Calculated properties

crystal & system & theory & remark & result \\
\hline
gaseous Hf(NMe2)(OH)2 & name: (dimethylamido)dihydroxohafnium & binary-encounter-Bethe (BEB) theory on G0W0 levels//ωB97X-D3(BJ) & not checked against measurements & electron-impact ionisation rate coefficient for Maxwellian electrons at kT = 2 eV 1.6e-15 m³/s; electron-impact ionisation rate coefficient for Maxwellian electrons at kT = 3 eV 7.5e-15 m³/s; electron-impact ionisation rate coefficient for Maxwellian electrons at kT = 5 eV 3.4e-14 m³/s; electron-impact ionisation rate coefficient for Maxwellian electrons at kT = 10 eV 1.4e-13 m³/s \\
gaseous AlMe2(NC4H8) & name: dimethyl(pyrrolidino)aluminium & binary-encounter-Bethe (BEB) theory on Hartree-Fock orbitals with an ωB97M-V threshold & not checked against measurements & electron-impact ionisation rate coefficient for Maxwellian electrons at kT = 2 eV 6.1e-16 m³/s; electron-impact ionisation rate coefficient for Maxwellian electrons at kT = 3 eV 4.4e-15 m³/s; electron-impact ionisation rate coefficient for Maxwellian electrons at kT = 5 eV 2.8e-14 m³/s; electron-impact ionisation rate coefficient for Maxwellian electrons at kT = 10 eV 1.5e-13 m³/s \\
gaseous V(SiH3)3 & name: tris(silyl)vanadium & binary-encounter-Bethe (BEB) theory on G0W0 levels//ωB97X-D3(BJ) & not checked against measurements & electron-impact ionisation rate coefficient for Maxwellian electrons at kT = 2 eV 1.4e-15 m³/s; electron-impact ionisation rate coefficient for Maxwellian electrons at kT = 3 eV 8.4e-15 m³/s; electron-impact ionisation rate coefficient for Maxwellian electrons at kT = 5 eV 4.2e-14 m³/s; electron-impact ionisation rate coefficient for Maxwellian electrons at kT = 10 eV 1.8e-13 m³/s \\
gaseous NbI4 & name: niobium tetraiodide & binary-encounter-Bethe (BEB) theory on G0W0 levels//ωB97X-D3(BJ) & not checked against measurements & electron-impact ionisation rate coefficient for Maxwellian electrons at kT = 2 eV 1.7e-15 m³/s; electron-impact ionisation rate coefficient for Maxwellian electrons at kT = 3 eV 1.1e-14 m³/s; electron-impact ionisation rate coefficient for Maxwellian electrons at kT = 5 eV 6.1e-14 m³/s; electron-impact ionisation rate coefficient for Maxwellian electrons at kT = 10 eV 2.5e-13 m³/s \\
gaseous Ru(OMe) & name: methoxoruthenium & binary-encounter-Bethe (BEB) theory on Hartree-Fock orbitals with an ωB97M-V threshold & not checked against measurements & electron-impact ionisation rate coefficient for Maxwellian electrons at kT = 2 eV 7.1e-16 m³/s; electron-impact ionisation rate coefficient for Maxwellian electrons at kT = 3 eV 4.1e-15 m³/s \\
gaseous RhF(OH) & name: fluoro(hydroxo)rhodium & binary-encounter-Bethe (BEB) theory on G0W0 levels//ωB97X-D3(BJ) & not checked against measurements & electron-impact ionisation rate coefficient for Maxwellian electrons at kT = 2 eV 1.8e-16 m³/s; electron-impact ionisation rate coefficient for Maxwellian electrons at kT = 3 eV 1.6e-15 m³/s; electron-impact ionisation rate coefficient for Maxwellian electrons at kT = 5 eV 1.1e-14 m³/s; electron-impact ionisation rate coefficient for Maxwellian electrons at kT = 10 eV 5.8e-14 m³/s \\
gaseous SnMe3(OH) & name: hydroxotrimethyltin & binary-encounter-Bethe (BEB) theory on G0W0 levels//ωB97X-D3(BJ) & not checked against measurements & electron-impact ionisation rate coefficient for Maxwellian electrons at kT = 2 eV 3.2e-16 m³/s; electron-impact ionisation rate coefficient for Maxwellian electrons at kT = 3 eV 2.9e-15 m³/s; electron-impact ionisation rate coefficient for Maxwellian electrons at kT = 5 eV 2e-14 m³/s; electron-impact ionisation rate coefficient for Maxwellian electrons at kT = 10 eV 1.1e-13 m³/s \\
gaseous TiEt4 & name: tetraethyltitanium & binary-encounter-Bethe (BEB) theory on Hartree-Fock orbitals with an ωB97M-V threshold & not checked against measurements & electron-impact ionisation rate coefficient for Maxwellian electrons at kT = 2 eV 9.1e-16 m³/s; electron-impact ionisation rate coefficient for Maxwellian electrons at kT = 3 eV 6.3e-15 m³/s; electron-impact ionisation rate coefficient for Maxwellian electrons at kT = 5 eV 3.8e-14 m³/s; electron-impact ionisation rate coefficient for Maxwellian electrons at kT = 10 eV 1.9e-13 m³/s \\
gaseous InCl2(OH) & name: dichloro(hydroxo)indium & binary-encounter-Bethe (BEB) theory on G0W0 levels//ωB97X-D3(BJ) & not checked against measurements & electron-impact ionisation rate coefficient for Maxwellian electrons at kT = 2 eV 1.9e-16 m³/s; electron-impact ionisation rate coefficient for Maxwellian electrons at kT = 3 eV 2e-15 m³/s; electron-impact ionisation rate coefficient for Maxwellian electrons at kT = 5 eV 1.5e-14 m³/s; electron-impact ionisation rate coefficient for Maxwellian electrons at kT = 10 eV 8.1e-14 m³/s \\
gaseous CoCp(PF3) & name: (cyclopentadienyl)(trifluorophosphine)cobalt & binary-encounter-Bethe (BEB) theory on Hartree-Fock orbitals with an ωB97M-V threshold & not checked against measurements & electron-impact ionisation rate coefficient for Maxwellian electrons at kT = 2 eV 7.3e-16 m³/s; electron-impact ionisation rate coefficient for Maxwellian electrons at kT = 3 eV 4.4e-15 m³/s; electron-impact ionisation rate coefficient for Maxwellian electrons at kT = 5 eV 2.3e-14 m³/s; electron-impact ionisation rate coefficient for Maxwellian electrons at kT = 10 eV 1.1e-13 m³/s \\
gaseous ScCp2Br & name: bromobis(cyclopentadienyl)scandium & binary-encounter-Bethe (BEB) theory on G0W0 levels//ωB97X-D3(BJ) & not checked against measurements & electron-impact ionisation rate coefficient for Maxwellian electrons at kT = 2 eV 1.5e-15 m³/s; electron-impact ionisation rate coefficient for Maxwellian electrons at kT = 3 eV 1e-14 m³/s; electron-impact ionisation rate coefficient for Maxwellian electrons at kT = 5 eV 5.5e-14 m³/s; electron-impact ionisation rate coefficient for Maxwellian electrons at kT = 10 eV 2.5e-13 m³/s \\
gaseous Te(NH2)(OtBu) & name: amido(tert-butoxo)tellurium & binary-encounter-Bethe (BEB) theory on Hartree-Fock orbitals with an ωB97M-V threshold & not checked against measurements & electron-impact ionisation rate coefficient for Maxwellian electrons at kT = 2 eV 7.9e-16 m³/s; electron-impact ionisation rate coefficient for Maxwellian electrons at kT = 3 eV 4.9e-15 m³/s; electron-impact ionisation rate coefficient for Maxwellian electrons at kT = 5 eV 2.8e-14 m³/s; electron-impact ionisation rate coefficient for Maxwellian electrons at kT = 10 eV 1.3e-13 m³/s \\
gaseous CF3CH2CHF2 & name: 1,1,1,3,3-pentafluoropropane & binary-encounter-Bethe (BEB) theory on G0W0 levels//ωB97X-D3(BJ) & not checked against measurements & electron-impact ionisation rate coefficient for Maxwellian electrons at kT = 2 eV 2.8e-17 m³/s; electron-impact ionisation rate coefficient for Maxwellian electrons at kT = 3 eV 4.7e-16 m³/s; electron-impact ionisation rate coefficient for Maxwellian electrons at kT = 5 eV 5.5e-15 m³/s; electron-impact ionisation rate coefficient for Maxwellian electrons at kT = 10 eV 4.6e-14 m³/s \\
gaseous CoOCl & name: chlorooxocobalt & binary-encounter-Bethe (BEB) theory on G0W0 levels//ωB97X-D3(BJ) & not checked against measurements & electron-impact ionisation rate coefficient for Maxwellian electrons at kT = 2 eV 1.2e-16 m³/s; electron-impact ionisation rate coefficient for Maxwellian electrons at kT = 3 eV 1.2e-15 m³/s; electron-impact ionisation rate coefficient for Maxwellian electrons at kT = 5 eV 9e-15 m³/s; electron-impact ionisation rate coefficient for Maxwellian electrons at kT = 10 eV 5e-14 m³/s \\
gaseous W(CO)3(N2) & name: tricarbonyl(dinitrogen)tungsten & binary-encounter-Bethe (BEB) theory on G0W0 levels//ωB97X-D3(BJ) & not checked against measurements & electron-impact ionisation rate coefficient for Maxwellian electrons at kT = 2 eV 1.2e-15 m³/s; electron-impact ionisation rate coefficient for Maxwellian electrons at kT = 3 eV 6.6e-15 m³/s; electron-impact ionisation rate coefficient for Maxwellian electrons at kT = 5 eV 3.2e-14 m³/s; electron-impact ionisation rate coefficient for Maxwellian electrons at kT = 10 eV 1.4e-13 m³/s \\
gaseous MnI & name: manganese monoiodide & binary-encounter-Bethe (BEB) theory on G0W0 levels//ωB97X-D3(BJ) & not checked against measurements & electron-impact ionisation rate coefficient for Maxwellian electrons at kT = 2 eV 9.3e-16 m³/s; electron-impact ionisation rate coefficient for Maxwellian electrons at kT = 3 eV 5.5e-15 m³/s; electron-impact ionisation rate coefficient for Maxwellian electrons at kT = 5 eV 2.6e-14 m³/s; electron-impact ionisation rate coefficient for Maxwellian electrons at kT = 10 eV 9.9e-14 m³/s \\
gaseous Zn(OAc)2 & name: bis(acetato)zinc & binary-encounter-Bethe (BEB) theory on Hartree-Fock orbitals with an ωB97M-V threshold & not checked against measurements & electron-impact ionisation rate coefficient for Maxwellian electrons at kT = 2 eV 1.5e-16 m³/s; electron-impact ionisation rate coefficient for Maxwellian electrons at kT = 3 eV 1.5e-15 m³/s; electron-impact ionisation rate coefficient for Maxwellian electrons at kT = 5 eV 1.3e-14 m³/s \\
gaseous PbI3 & name: lead triiodide & binary-encounter-Bethe (BEB) theory on G0W0 levels//ωB97X-D3(BJ) & not checked against measurements; too low, as an outer core shell is left out & electron-impact ionisation rate coefficient for Maxwellian electrons at kT = 2 eV 1.4e-15 m³/s; electron-impact ionisation rate coefficient for Maxwellian electrons at kT = 3 eV 9.5e-15 m³/s; electron-impact ionisation rate coefficient for Maxwellian electrons at kT = 5 eV 5e-14 m³/s; electron-impact ionisation rate coefficient for Maxwellian electrons at kT = 10 eV 2.1e-13 m³/s \\
gaseous GaMeF & name: fluoro(methyl)gallium & binary-encounter-Bethe (BEB) theory on G0W0 levels//ωB97X-D3(BJ) & not checked against measurements & electron-impact ionisation rate coefficient for Maxwellian electrons at kT = 2 eV 2.1e-16 m³/s; electron-impact ionisation rate coefficient for Maxwellian electrons at kT = 3 eV 1.5e-15 m³/s; electron-impact ionisation rate coefficient for Maxwellian electrons at kT = 5 eV 9.2e-15 m³/s; electron-impact ionisation rate coefficient for Maxwellian electrons at kT = 10 eV 4.8e-14 m³/s \\
gaseous SiF3(StBu) & name: (tert-butanethiolato)trifluorosilane & binary-encounter-Bethe (BEB) theory on G0W0 levels//ωB97X-D3(BJ) & not checked against measurements & electron-impact ionisation rate coefficient for Maxwellian electrons at kT = 2 eV 2.8e-16 m³/s; electron-impact ionisation rate coefficient for Maxwellian electrons at kT = 3 eV 2.7e-15 m³/s; electron-impact ionisation rate coefficient for Maxwellian electrons at kT = 5 eV 2e-14 m³/s; electron-impact ionisation rate coefficient for Maxwellian electrons at kT = 10 eV 1.2e-13 m³/s \\
gaseous Ta(NtBu)(NEt2)2 & name: (tert-butylimido)bis(diethylamido)tantalum & binary-encounter-Bethe (BEB) theory on G0W0 levels//ωB97X-D3(BJ) & not checked against measurements & electron-impact ionisation rate coefficient for Maxwellian electrons at kT = 2 eV 2.5e-15 m³/s; electron-impact ionisation rate coefficient for Maxwellian electrons at kT = 3 eV 1.5e-14 m³/s; electron-impact ionisation rate coefficient for Maxwellian electrons at kT = 5 eV 7.9e-14 m³/s; electron-impact ionisation rate coefficient for Maxwellian electrons at kT = 10 eV 3.7e-13 m³/s \\
gaseous RuH2(PF3)4 & name: dihydridotetrakis(trifluorophosphine)ruthenium & binary-encounter-Bethe (BEB) theory on Hartree-Fock orbitals with an ωB97M-V threshold & not checked against measurements & electron-impact ionisation rate coefficient for Maxwellian electrons at kT = 2 eV 1.7e-16 m³/s; electron-impact ionisation rate coefficient for Maxwellian electrons at kT = 3 eV 1.7e-15 m³/s \\
gaseous ZrMeF & name: fluoro(methyl)zirconium & binary-encounter-Bethe (BEB) theory on G0W0 levels//ωB97X-D3(BJ) & not checked against measurements; a ground state's spin is unsure & electron-impact ionisation rate coefficient for Maxwellian electrons at kT = 2 eV 1.2e-15 m³/s; electron-impact ionisation rate coefficient for Maxwellian electrons at kT = 3 eV 5.8e-15 m³/s; electron-impact ionisation rate coefficient for Maxwellian electrons at kT = 5 eV 2.4e-14 m³/s; electron-impact ionisation rate coefficient for Maxwellian electrons at kT = 10 eV 9.3e-14 m³/s \\
gaseous MoCp(allyl)(CO)2 & name: (allyl)dicarbonyl(cyclopentadienyl)molybdenum & binary-encounter-Bethe (BEB) theory on G0W0 levels//ωB97X-D3(BJ) & not checked against measurements & electron-impact ionisation rate coefficient for Maxwellian electrons at kT = 2 eV 1.7e-15 m³/s; electron-impact ionisation rate coefficient for Maxwellian electrons at kT = 3 eV 1e-14 m³/s; electron-impact ionisation rate coefficient for Maxwellian electrons at kT = 5 eV 5.2e-14 m³/s; electron-impact ionisation rate coefficient for Maxwellian electrons at kT = 10 eV 2.4e-13 m³/s \\
gaseous Nb(NtBu) & name: (tert-butylimido)niobium & binary-encounter-Bethe (BEB) theory on G0W0 levels//ωB97X-D3(BJ) & not checked against measurements & electron-impact ionisation rate coefficient for Maxwellian electrons at kT = 2 eV 2.6e-15 m³/s; electron-impact ionisation rate coefficient for Maxwellian electrons at kT = 3 eV 1.2e-14 m³/s; electron-impact ionisation rate coefficient for Maxwellian electrons at kT = 5 eV 5.1e-14 m³/s; electron-impact ionisation rate coefficient for Maxwellian electrons at kT = 10 eV 1.9e-13 m³/s \\
gaseous Bi(SiH3)2 & name: bis(silyl)bismuth & binary-encounter-Bethe (BEB) theory on G0W0 levels//ωB97X-D3(BJ) & not checked against measurements & electron-impact ionisation rate coefficient for Maxwellian electrons at kT = 2 eV 9.9e-16 m³/s; electron-impact ionisation rate coefficient for Maxwellian electrons at kT = 3 eV 6.4e-15 m³/s; electron-impact ionisation rate coefficient for Maxwellian electrons at kT = 5 eV 3.3e-14 m³/s; electron-impact ionisation rate coefficient for Maxwellian electrons at kT = 10 eV 1.4e-13 m³/s \\
gaseous TaHCl2 & name: dichlorohydridotantalum & binary-encounter-Bethe (BEB) theory on G0W0 levels//ωB97X-D3(BJ) & not checked against measurements & electron-impact ionisation rate coefficient for Maxwellian electrons at kT = 2 eV 5.3e-16 m³/s; electron-impact ionisation rate coefficient for Maxwellian electrons at kT = 3 eV 3.6e-15 m³/s; electron-impact ionisation rate coefficient for Maxwellian electrons at kT = 5 eV 2.1e-14 m³/s; electron-impact ionisation rate coefficient for Maxwellian electrons at kT = 10 eV 9.9e-14 m³/s \\
gaseous V(O)Et3 & name: triethyloxovanadium & binary-encounter-Bethe (BEB) theory on Hartree-Fock orbitals with an ωB97M-V threshold & not checked against measurements & electron-impact ionisation rate coefficient for Maxwellian electrons at kT = 2 eV 4.2e-16 m³/s; electron-impact ionisation rate coefficient for Maxwellian electrons at kT = 3 eV 3.5e-15 m³/s; electron-impact ionisation rate coefficient for Maxwellian electrons at kT = 5 eV 2.4e-14 m³/s; electron-impact ionisation rate coefficient for Maxwellian electrons at kT = 10 eV 1.4e-13 m³/s \\
gaseous BaI & name: barium monoiodide & binary-encounter-Bethe (BEB) theory on G0W0 levels//ωB97X-D3(BJ) & not checked against measurements; too low, as an outer core shell is left out & electron-impact ionisation rate coefficient for Maxwellian electrons at kT = 2 eV 6.2e-15 m³/s; electron-impact ionisation rate coefficient for Maxwellian electrons at kT = 3 eV 2.1e-14 m³/s; electron-impact ionisation rate coefficient for Maxwellian electrons at kT = 5 eV 6.5e-14 m³/s; electron-impact ionisation rate coefficient for Maxwellian electrons at kT = 10 eV 1.8e-13 m³/s \\
gaseous SbOBr3 & name: tribromooxoantimony & binary-encounter-Bethe (BEB) theory on G0W0 levels//ωB97X-D3(BJ) & not checked against measurements & electron-impact ionisation rate coefficient for Maxwellian electrons at kT = 2 eV 4e-16 m³/s; electron-impact ionisation rate coefficient for Maxwellian electrons at kT = 3 eV 3.7e-15 m³/s; electron-impact ionisation rate coefficient for Maxwellian electrons at kT = 5 eV 2.5e-14 m³/s; electron-impact ionisation rate coefficient for Maxwellian electrons at kT = 10 eV 1.3e-13 m³/s \\
gaseous MgH(OMe) & name: hydrido(methoxo)magnesium & binary-encounter-Bethe (BEB) theory on G0W0 levels//ωB97X-D3(BJ) & not checked against measurements & electron-impact ionisation rate coefficient for Maxwellian electrons at kT = 2 eV 3.1e-16 m³/s; electron-impact ionisation rate coefficient for Maxwellian electrons at kT = 3 eV 2.3e-15 m³/s; electron-impact ionisation rate coefficient for Maxwellian electrons at kT = 5 eV 1.4e-14 m³/s; electron-impact ionisation rate coefficient for Maxwellian electrons at kT = 10 eV 6.6e-14 m³/s \\
gaseous Hf(NEtMe)4 & name: tetrakis(ethylmethylamido)hafnium (TEMAH) & binary-encounter-Bethe (BEB) theory on G0W0 levels//ωB97X-D3(BJ) & not checked against measurements & electron-impact ionisation rate coefficient for Maxwellian electrons at kT = 2 eV 2.2e-15 m³/s; electron-impact ionisation rate coefficient for Maxwellian electrons at kT = 3 eV 1.4e-14 m³/s; electron-impact ionisation rate coefficient for Maxwellian electrons at kT = 5 eV 8e-14 m³/s; electron-impact ionisation rate coefficient for Maxwellian electrons at kT = 10 eV 3.8e-13 m³/s \\